Simulation summary

Sc2Ir3PdSi4 in P-4m2 by HSEsol => atomic volume 15.5 Å3/atom
Ag₂MgGeSe₄ in Fmm2, #42 by DFT (PBEsol) => atomic volume 25.3 Å3/atom
Na2AgPS4 in I-4 by r2SCAN meta-GGA => atomic volume 22.1 Å3/atom
CaTlSbCl₆ in P312, #149 by DFT (PBEsol) => atomic volume 31.4 Å3/atom